DFT results

Compound	Space group	System	Theory	Remark	Substitution energy [eV]
Sn$_{3}$Ge$_{7}$Si$_{2}$	Cm, No. 8	point defect As$_\text{Ge}$ (site 3 of 7), 1/21 substitution	r2SCAN	-	0.47
alpha-vanadium(V) oxide	-	point defect Ta$_\text{V}$, 1/8 substitution	r2SCAN	-	-1.54
InCu$_{5}$	P$\bar{6}$2m, No. 189	point defect Sn$_\text{In}$, 1/6 substitution	PET-OMAD-S (machine-learned potential)	-	-0.11
AlPt$_{3}$Mg$_{2}$	Cmmm, No. 65	point defect Cu$_\text{Mg}$ (site 3 of 3), 1/12 substitution	HSE06	-	0.96
RhPdBaGe$_{2}$	I$\bar{4}$m2, No. 119	point defect In$_\text{Pd}$, 1/5 substitution	PET-MAD-S 1.6 (machine-learned potential)	doubtful: it relaxed to a cell whose proportions differ from the given one's by over 8%	1.47
Ga$_{5}$N$_{2}$PAs$_{2}$	R3m, No. 160	point defect Te$_\text{As}$ (site 2 of 2), 1/8 substitution	r2SCAN+rVV10+SOC	doubtful	1.03
ordered GaTe$_{0.375}$Se$_{0.375}$S$_{0.25}$	Cm, No. 8	point defect Cd$_\text{Ga}$ (site 4 of 8), 1/16 substitution	r2SCAN+SOC	doubtful: it includes the strain energy of another functional's geometry	0.71
V6RhPt	Pm-3	Co substituting for Rh, 1 in 4	r2SCAN	-	0.89
PdAsO$_{4}$	I4$_{1}$md, No. 109	point defect Sn$_\text{As}$, 1/6 substitution	MACE-MPA-0 (machine-learned potential)	-	-1.28
CuYO$_{3}$	Pnma, No. 62	point defect Hf$_\text{Y}$, 1/8 substitution	r2SCAN+D3(BJ)-ATM	doubtful: it includes the strain energy of another functional's geometry	-1.04
AuLaSrSTe$_{2}$	Cmcm, No. 63	point defect K$_\text{Sr}$, 1/6 substitution	r2SCAN+D3(BJ)-ATM	doubtful: the cells may differ in a second way, such as a distortion that only some of them made, so their differences needn't come from the stated change	2.28
InHf$_{2}$N	R$\bar{3}$m, No. 166	point defect P$_\text{N}$, 1/7 substitution	r2SCAN	-	2.00
BiNiF6	R-3	Cd substituting for Ni, 1 in 4	PBEsol	doubtful: it relaxed to a cell whose proportions differ from the given one's by over 8%	-0.73
ordered GaTe$_{0.5}$S$_{0.5}$	-	point defect Ge$_\text{Ga}$ (next to 1 Ga, 1 S and 2 Te) in a sheet, 1/16 substitution	SOGGA	doubtful: it includes the strain energy of another functional's geometry	1.24
NiAs-type aluminum arsenide	-	point defect N$_\text{As}$, 1/24 substitution	OFR2	doubtful: it includes the strain energy of another functional's geometry	-0.01
InPd$_{4}$Sr$_{2}$As$_{3}$	C222, No. 21	point defect Na$_\text{Sr}$, 1/6 substitution	HSE06	-	1.88
BiScK$_{2}$Te$_{4}$	P2/m, No. 10	point defect Pb$_\text{Bi}$, 1/4 substitution	LDA	doubtful: it includes the strain energy of another functional's geometry	0.46
L12 Co$_{3}$Ta	Pm$\bar{3}$m, No. 221	point defect Sn$_\text{Co}$, 1/24 substitution	vdW-DF2	-	1.63
Al$_{2}$GaPSb$_{2}$	Cm, No. 8	point defect Si$_\text{P}$, 1/6 substitution	r2SCAN+SOC	doubtful: it includes the strain energy of another functional's geometry	1.91
ZnPdLa$_{2}$As$_{2}$O$_{2}$	P$\bar{4}$m2, No. 115	point defect S$_\text{As}$, 1/8 substitution	r2SCAN+rVV10+SOC	-	-1.21
Zr$_{5}$Ge$_{3}$	P6$_{3}$/mcm, No. 193	point defect Hf$_\text{Zr}$ (15-fold site), 1/20 substitution	PBEsol	-	0.22
B1 aluminum nitride	-	point defect Sb$_\text{Al}$, 1/27 substitution	PET-OMat-S (machine-learned potential)	-	7.84
kesterite Cu2ZnSnSe4	I-4	Cl substituting for Se, 1 in 20	WC	doubtful: it includes the strain energy of another functional's geometry	-0.36
AlV$_{3}$Zr$_{2}$	R$\bar{3}$m, No. 166	point defect Sn$_\text{Al}$, 1/4 substitution	GAM	-	-0.11